DFT results

According to DFT-PBEsol, B at the (210)[001] Σ5 STGB of bcc Mo (number of solute atoms per unit GB area = 1.13 nm⁻²) (remark: the same calculation in r2SCAN missed its lab check) has a strongest-binding-site segregation energy, relative to the most stable site in bulk Mo (negative if bound) of -3.24 eV.